Computed values

calcium phosphide (Ca₅P₈) [C2/m]
functional: r²SCAN
lattice thermal conductivity κa at 300 K from r2SCAN BTE calculations: 4.62 W/m·K
κL along b at 300 K (r2SCAN, phonon BTE): 4.62 W/m·K
κL along c at 300 K (r2SCAN-BTE): 5.60 W/m·K
thermal-conductivity-weighted median phonon mean free path at 300 K from r2SCAN BTE calculations: 28.3 nm
r2SCAN-BTE orientationally averaged lattice thermal conductivity at 300 K in the isotopically pure limit: 5.09 W/m·K
fractional four-phonon contribution to the inverse lifetime of heat-carrying phonons at 300 K from Boltzmann transport theory at the r2SCAN level: 9.0 %

calcium hafnium sulfide (Ca₆HfS₈) [Fm3̄m]
functional: r²SCAN
lattice thermal conductivity κa at 300 K from r2SCAN BTE calculations: 5.45 W/m·K
κL along b at 300 K (r2SCAN, phonon BTE): 5.45 W/m·K
κL along c at 300 K (r2SCAN-BTE): 5.45 W/m·K
thermal-conductivity-weighted median phonon mean free path at 300 K from r2SCAN BTE calculations: 26.8 nm
r2SCAN-BTE orientationally averaged lattice thermal conductivity at 300 K in the isotopically pure limit: 5.54 W/m·K
fractional four-phonon contribution to the inverse lifetime of heat-carrying phonons at 300 K from Boltzmann transport theory at the r2SCAN level: 6.3 %

magnesium zinc oxide (Mg₄ZnO₅) [C2/m]
functional: r²SCAN
lattice thermal conductivity κa at 300 K from r2SCAN BTE calculations: 15.70 W/m·K
κL along b at 300 K (r2SCAN, phonon BTE): 21.11 W/m·K
κL along c at 300 K (r2SCAN-BTE): 13.97 W/m·K
thermal-conductivity-weighted median phonon mean free path at 300 K from r2SCAN BTE calculations: 53.5 nm
r2SCAN-BTE orientationally averaged lattice thermal conductivity at 300 K in the isotopically pure limit: 16.85 W/m·K
fractional four-phonon contribution to the inverse lifetime of heat-carrying phonons at 300 K from Boltzmann transport theory at the r2SCAN level: 8.0 %

indium gallium antimonide (InGa₇Sb₈) [F4̄3m]
functional: r²SCAN+rVV10
lattice thermal conductivity κa at 300 K from r2SCAN BTE calculations: 21.10 W/m·K
κL along b at 300 K (r2SCAN, phonon BTE): 21.10 W/m·K
κL along c at 300 K (r2SCAN-BTE): 21.10 W/m·K
thermal-conductivity-weighted median phonon mean free path at 300 K from r2SCAN BTE calculations: 320.6 nm
r2SCAN-BTE orientationally averaged lattice thermal conductivity at 300 K in the isotopically pure limit: 21.39 W/m·K
fractional four-phonon contribution to the inverse lifetime of heat-carrying phonons at 300 K from Boltzmann transport theory at the r2SCAN level: 16.7 %
observed: Ga0.875In0.125Sb (alloy, F-43m): thermal conductivity 0.08 W/(cm K), or 8 W/(m K) (polycrystal, 300 K)